Simulation summary

Task: estimate the RPBE//rev-vdW-DF2 result for RuO(CH2CHCHCH2)* dissociation into RuO* and CH2CHCHCH2* on Ru(0001).
Answer: activation barrier from the adsorbed reactant 0.53 eV

Q: What does B3LYP-D4/C-PCM with no outer waters give for the monocation [Fe(H3SiO4)(H2O)5]⁺ in water solution (octahedral, quintet, ligand bound by 1 O, protonated at O ×3; ligand, in any protonation state: silicate)?
A: The bond length from Fe to the ligand's O is 1.969 Å, the shortest bond length from Fe to water is 2.181 Å and the longest bond length from Fe to water is 2.260 Å.

Q: What does ωB97M-V//r²SCAN+rVV10 give for HfCl4 adsorbed on a full inhibitor layer of dichlorodimethylsilane (bound by SiMe2Cl2 + H* → SiC2H6Cl* + HCl; 2.6 per nm²), less one molecule per cell, on amorphous Si3N4 with 4.3 NH2 and 4.3 NH per nm² (1.16 nm² cell) (remark: not checked against measurements; one patch of a glass that a learned potential made; the slab has a lower form)?
A: The molecular adsorption energy (negative if bound) is -1.85 eV.

Q: What does r2SCAN meta-GGA give for an In atom (bonded to 6 O; 3.40 Å from the defect) at an O vacancy (charge +2; the missing O was bonded to 3 In; nearest metals In at 2.1 Å, In at 2.6 Å, In at 3.4 Å, In at 3.5 Å and In at 3.5 Å) in amorphous oxide of In and Zn in the atomic ratio 2:1 (remark: such values missed their lab check, which had only other elements; a learned potential made the glass)?
A: The quadrupole coupling C_Q of ¹¹⁵In is -265 MHz and the field-gradient asymmetry η is 0.27.

Q: What does DD-PBE0 on HSE06 geometries give for the (V(O)–V(O)) defect complex in monoclinic hafnia (space group P21/c) (charge +1, spin 1/2, on the O site with 4 Hf at a mean 2.20 Å and the O site with 3 Hf at a mean 2.08 Å, about C1 symmetry, nucleus: Hf with 5 O at 2.03 to 2.23 Å, 3.43 Å from the atom with the most spin) (remark: hardly checked against measurements for such a metal; the orbital term is left out, and may be large; the isotropic part lacks core polarization)?
A: The isotropic ¹⁷⁷Hf hyperfine coupling a is -14.9 MHz and the axial ¹⁷⁷Hf hyperfine coupling b (A∥ = a + 2b) is 8.65 MHz.

Q: What does r²SCAN on HSE06 geometries give for Fe on Ga's site next to a vacancy of Ga in wurtzite GaN (space group P63mc) (charge -3, spin 5/2, about C1 symmetry, nucleus: Ga with 4 N at 1.93 to 1.96 Å, 3.18 Å from the atom with the most spin)?
A: The quadrupole coupling eQVzz/h of ⁶⁹Ga is -7.73 MHz and the net spin on the atom (in its Voronoi cell) is 0.010 electrons.

Q: What does transition-state theory on r²SCAN+rVV10 give for the reaction [C5H8O2]H* + RuO4 → [C5H8O2]ORuO2(OH)* at a full inhibitor layer of pivalic acid (bound by tBuCOOH + OH* → C5H9O2* + H2O; 2.8 per nm²), less one molecule per cell, on amorphous SiO2 film surface with an areal OH density of 4.1/nm² (in-plane cell area 1.45 nm², pressure of the gas 10 Pa) (remark: not checked against measurements; one patch of a glass that a learned potential made; the slab has a lower form; with estimated vibrations)?
A: The log10 of the net rate per site in s⁻¹, ignoring competing reactions (150 °C) is -8.6, the log10 of the net rate per site in s⁻¹, ignoring competing reactions (250 °C) is -6.8 and the log10 of the net rate per site in s⁻¹, ignoring competing reactions (350 °C) is -5.6.

Q: What does PBE0-D3(BJ) give for the gas-phase reaction Ti(NEt2)4 + H2O → Ti(NEt2)3(OH) + HNEt2 (remark: not checked against measurements)?
A: The reaction enthalpy at 298 K is -60.9 kJ/mol and the reaction entropy at 298 K and 1 bar is 52 J/(mol K).

Task: estimate the r²SCAN+rVV10//rev-vdW-DF2 result for Al(CH3)2 adsorbed on Al/Ni-terminated NiAl(110) precovered with 2.4 (Cp) per nm² (1.64 nm² cell) (remark: the same calculation in rev-vdW-DF2 missed its lab check on clean surfaces; the search may have missed a lower arrangement of the layer).
Answer: formation energy (against Al(s), CH4(g) and H2(g)) 0.14 eV

Q: What does HSE06 hybrid DFT give for the (V(C)–V(Si)) defect complex in 3C-silicon carbide (3C polytype, charge -1, spin 1/2, about Cs symmetry, nucleus: Si with 4 C at 1.83 to 1.91 Å, 1.83 Å from the atom with the most spin, mean of 2 alike) (remark: the isotropic part lacks core polarization)?
A: The principal ²⁹Si hyperfine value (smallest in size) is 28.6 MHz, the principal ²⁹Si hyperfine value (middle in size) is 30.1 MHz and the principal ²⁹Si hyperfine value (largest in size) is 32.3 MHz.

Q: What does r²SCAN with HSE06 band edges give for the Au(Si) defect in zirconium orthosilicate (space group I41/amd)?
A: The highest stable charge is 1 e and the lowest stable charge is -3 e.

Q: What does RPBE on rescaled PBEsol geometries give for an unsupported Ø 0.46 nm nanowire with [110] axial orientation, made of cobalt (space group Fm-3m) (4 atoms per unit cell) (remark: not checked against measurements)?
A: The excess energy over the bulk crystal (0 K) is 1.294 eV/atom and the excess energy per nominal surface area (0 K) is 2.21 J/m².

Task: estimate the ωB97X-D3(BJ) result for gaseous YCl2(NHMe)⁺ (doublet, cation of: dichloro(methylamido)yttrium).
Answer: Hirshfeld charge on the Y atom 1.05 e, Hirshfeld charge on each Cl atom -0.21 e, Hirshfeld charge on the methylamido ligand 0.37 e, Hirshfeld spin population on the Y atom 0.04, Hirshfeld spin population on each Cl atom 0.01 and Hirshfeld spin population on the methylamido ligand 0.95

Task: estimate the B3LYP-D4/C-PCM with no outer waters result for GaBr(H2O)5²⁺ (aq) (octahedral coordination, spin singlet).
Answer: highest harmonic wavenumber 3793 cm-1

Q: What does r²SCAN+rVV10 give for the etch step NF3(g) → F (on 1 Si) + NF2 (on 1 Si) (NF3 breaking its N-F bond) on NiSi(010) surface without adsorbates (Pnma indexing, shortest axis b) (1.13 nm² supercell) (remark: not checked against measurements; the surface is metastable, as it has a lower form)?
A: The adsorption energy before reaction (negative if bound) is -0.45 eV and the reaction energy (from the separated reactants to the product) is -4.69 eV.

Q: What does DFT-LDA give for polar orthorhombic (Pca21) ZrO2 with Y on 6.25% of the cation sites and compensating vacancies on 1.56% of the O sites (one Zr30Y2O63 quasi-random supercell as a single-domain (111) film, equibiaxial strain of -1%, Voigt axes set with 1 on the long axis and 3 on the polarization vector counted from the fluorite structure) (remark: not checked against measurements)?
A: The piezoelectric constant d33,f of a clamped film (along its normal) is -2.25 pm/V.